Simulation summary

Q: What does RPBE//rev-vdW-DF2 give for the reaction MoCl5* → MoCl4* + Cl* on Mo(110) precovered with 8.0 Cl per nm² (1.12 nm² cell) (remark: this method puts whole depositions too far uphill; the layer rearranges into a higher form than its reference, and a lower one may exist; an adsorbed state may be short-lived)?
A: The reaction energy (each species adsorbed separately) is 1.48 eV.

Task: estimate the r2SCAN+rVV10 result for the reaction MoO2Cl2 → MoO2Cl2* (between the inhibitors) at a full inhibitor layer of (dimethylamino)trimethylsilane (bound by SiMe3(NMe2) → SiC5H14N* + ½ H2; 1.9 per nm²) on bare Ru(0001) (1.57 nm² cell) (remark: not checked against measurements; the inhibitors move aside, over an unknown barrier).
Answer: reaction energy (from the separated reactants to the adsorbed products) -2.71 eV